DFT results

ordered Zr$_{0.5}$Ti$_{0.5}$Cl$_2$F (space group I4/mmm) by SOGGA (remark: doubtful: it includes the strain energy of another functional's geometry) → excess enthalpy over a mechanical mixture of Fm$\bar{3}$m ZrTiF$_6$ and Fm$\bar{3}$m ZrTiCl$_6$ -4.483 meV per atom